DFT results

Task: estimate the GGA-PBEsol result for orthorhombic Ti$_3$NTe (Cmcm, No. 63).
Answer: near-Fermi-level density of states (DOS, window half-width ≈ 0.4 eV) 0.700 states/eV per atom

Task: estimate the HISS result for bismuth replacing silicon in A15 Nb$_3$Si (on 1 of 16 sublattice sites).
Answer: near-Fermi-level density of states (DOS, window half-width ≈ 0.4 eV) 0.729 states/eV per atom